When the reaction Al(C2H5)2(Cp)* → Al(C2H5)(Cp)* + C2H5* on Al-terminated γ-TiAl(110) is calculated with RPBE//rev-vdW-DF2 (remark: no saddle was found on the path), the energy of the proposed path's top relative to the gas-phase reactant is 0.27 eV. We ran r2SCAN on a Ga atom (neighbours O at 1.84, 1.86, 1.91 and 1.94 Å; nearest metal Ga at 2.81 Å; 4.01 Å from the defect) at an O vacancy holding two H (charge +1; as H2; the missing O was bonded to 1 Ga and 2 Zn; nearest metals Ga at 1.8 Å, Zn at 2.6 Å, Zn at 2.8 Å, In at 3.1 Å and Ga at 3.7 Å) in a-InGaZnO4 (low density, 4.75 g/cc) (remark: a learned potential made the glass; the structure isn't a minimum in HSE06; this form is never the stable one in HSE06) and found that its net s spin on the atom (in its PAW sphere) is 0.002 electrons, its net p spin on the atom (in its PAW sphere) is -0.001 electrons and its net d spin on the atom (in its PAW sphere) is 0.002 electrons. We ran ωB97M-V//ωB97X-D3(BJ) on the gas-phase reaction Ga(GeH3)Cl2⁻ → Ga(GeH3)Cl + Cl⁻ (remark: not checked against measurements) and found that its dissociation energy at 0 K is 2.17 eV. When baddeleyite-type (P21/c) HfO2 with 1.56% of O sites left empty and no charge compensation of the vacancies (Hf32O63 cell, energetically most favorable orientation of this phase when held to the polar phase's (001) plane at +2% equibiaxial strain) is calculated with HSE06 on r2SCAN+rVV10 geometries (remark: not checked against measurements), the theoretical band gap (counting any defect levels) is 2.7 eV. When the gas-phase oxidative addition IrCl(CO)3 + HCl → IrHCl2(CO)3 is calculated with ωB97M-V//ωB97X-D3(BJ) (remark: this method missed its lab check on transition metals' reaction enthalpies; the path may end in a higher isomer of the product), the reaction enthalpy at 298 K is -28.0 kJ/mol, the Gibbs energy of reaction at 100 °C and 1 bar is 26.8 kJ/mol, the Gibbs energy of reaction at 200 °C and 1 bar is 41.7 kJ/mol, the Gibbs energy of reaction at 300 °C and 1 bar is 56.7 kJ/mol and the Gibbs energy of reaction at 400 °C and 1 bar is 71.6 kJ/mol. We ran a collision-limit estimate on ωB97M-V//PBE0-D3(BJ) on the gas-phase reaction Sc(OMe)3 → Sc(OMe)2 + OMe (remark: not checked against measurements) and found that its log10 of an upper bound on the high-pressure rate constant in s⁻¹ (200 °C) is -33.9, its log10 of an upper bound on the high-pressure rate constant in s⁻¹ (300 °C) is -24.8 and its log10 of an upper bound on the high-pressure rate constant in s⁻¹ (400 °C) is -18.4. When an O atom (bonded to 4 Zn; 3.02 Å from the defect) at an O vacancy (charge 0; the missing O was bonded to 1 In, 1 Ga and 2 Zn; nearest metals Ga at 1.7 Å, Zn at 1.7 Å, Zn at 1.9 Å, In at 2.8 Å and Ga at 3.5 Å) in In-Ga-Zn oxide (amorphous, 1:3:6 metal atomic ratio) is calculated with r2SCAN (remark: not checked against measurements; a learned potential made the glass; with the core hole its sign may differ), the initial-state O 1s binding-energy shift (relative to its element's mean in the defect-free film) is 0.25 eV and the initial-state O 1s binding-energy shift (relative to the same atom without the defect) is 0.08 eV. We ran ωB97M-V/SMD//B3LYP-D4 on the aqueous oxidation of the Si-Si bond of SiH(OH)-SiH2 in the ring SiH(OH)(SiH2)4 (a cluster model of amorphous silicon) by peracetic acid (3 further explicit waters, etchant at 1 mol/L, multistep oxidation) (remark: this method missed its lab check) and found that its gas-phase electronic part of the Gibbs energy barrier at 25 °C is 5.7 kJ/mol, its continuum solvation part of the Gibbs energy barrier at 25 °C is 5.6 kJ/mol, its zero-point part of the Gibbs energy barrier at 25 °C is 5.3 kJ/mol, its thermal enthalpy part of the Gibbs energy barrier at 25 °C is -3.2 kJ/mol and its entropic (-TΔS) part of the Gibbs energy barrier at 25 °C is 63.7 kJ/mol. We ran PBE0-D3(BJ)//ωB97X-D3(BJ) on dissociative electron capture by S(OH) to form S + OH⁻ in the gas phase (remark: not checked against measurements) and found that its thermochemical threshold energy at 0 K is 1.73 eV. We ran HSE06 on orthorhombic CuGeZr (space group Pnma, No. 62) (after r2SCAN structural relaxation, unit cell with b < a < c) and found that its ballistic conductance per area (across the (111) plane) is 0.353 ×10¹⁵ S/m². We ran r2SCAN on the vacancy–F complex (V(Zr)–F(O)) in monoclinic zirconia (space group P2_1/c, No. 14) (charge -3, on the O site with 3 Zr at 2.05 to 2.16 Å, atom: Zr with 6 O at 2.06 to 2.25 Å and 1 F at 2.18 Å, 2.2 Å from the defect) and found that its Bader charge of Zr (ground state) is 2.66 e and its change in the Bader charge of Zr (from the perfect crystal) is 0.00 e. We ran r2SCAN on a Ga atom (bonded to 4 O; 2.59 Å from the defect) at an O vacancy (charge +2; the missing O was bonded to 1 Ga and 2 Zn; nearest metals Zn at 2.1 Å, Ga at 2.5 Å, Zn at 2.5 Å, Ga at 2.6 Å and Ga at 3.7 Å) in amorphous Ga-Zn oxide (Ga:Zn = 1:2) (remark: such values missed their lab check; a learned potential made the glass) and found that its quadrupole coupling C_Q of ⁷¹Ga is -12.8 MHz and its field-gradient asymmetry η is 0.85.